| crystal | space group | theory | result |
|---|---|---|---|
| SrCa5P3At3 | Cm | r²SCAN | mean distance from Sr to its 3 nearest neighbours 3.006 Å; mean distance from Ca to its 3 nearest neighbours 2.872 Å |
| Sr5N2S2 | C2/m | r²SCAN | mean distance from Sr to its 3 nearest neighbours 2.724 Å |
| monoclinic Sr2Bi2O2Se3 | No. 12 | HSE | mean distance from Sr to its 3 nearest neighbours 2.475 Å |